First-principles data

r²SCAN+rVV10 predicts that Al(NMe2)3 adsorbed on fluorinated monoclinic HfO2(-111), with 18.3 F per nm² (undissociated, 0.76 molecules/nm²) (remark: the surface is metastable, as it has a lower form; a bond of the surface opens) has a substrate deformation energy E_def,sub of 1.79 eV, a distortion energy of the adsorbate, E_dist,ads of 1.68 eV, an interaction energy of the deformed adsorbate and surface of -5.42 eV and a nonlocal dispersion contribution to the adsorption energy of -0.78 eV.
r²SCAN+rVV10 predicts that H2O adsorbed on chlorinated α-Al2O3(0001), with 5.1 terminal Cl and 5.1 bridging OH per nm² (undissociated, 0.73 molecules/nm²) has a substrate deformation energy E_def,sub of 0.90 eV, a distortion energy of the adsorbate, E_dist,ads of 0.02 eV, an interaction energy of the deformed adsorbate and surface of -1.78 eV, a nonlocal dispersion contribution to the adsorption energy of -0.17 eV, a zero-point energy change upon adsorption (ΔZPE) of 0.12 eV and a highest harmonic vibrational frequency of the adsorbate of 3740 cm^-1.
r²SCAN+rVV10 gives pyrrole adsorbed on Si(100)-(2×1), with one Cl on each dimer atom (undissociated, 0.85 molecules/nm²) a substrate deformation energy E_def,sub of 0.00 eV, a distortion energy of the adsorbate, E_dist,ads of 0.00 eV, an interaction energy of the deformed adsorbate and surface of -0.30 eV and a nonlocal dispersion contribution to the adsorption energy of -0.18 eV.
r²SCAN+rVV10 gives α-cristobalite SiO2(101) with 4.9 Si-CH3 per nm² and adsorbed C2H4 (undissociated, 0.61 molecules/nm²) a substrate deformation energy E_def,sub of 0.02 eV, a distortion energy of the adsorbate, E_dist,ads of 0.00 eV, an interaction energy of the deformed adsorbate and surface of -0.22 eV, a nonlocal dispersion contribution to the adsorption energy of -0.15 eV, a zero-point energy change upon adsorption (ΔZPE) of 0.03 eV and a highest harmonic vibrational frequency of the adsorbate of 3216 cm^-1.